First-principles data

When Sr₂CrO₄ in Fmmm, #69 is calculated with WC (remark: not the ground state; doubtful: it includes the strain energy of another functional's geometry), the formation energy per atom is -2.78 eV atom⁻¹.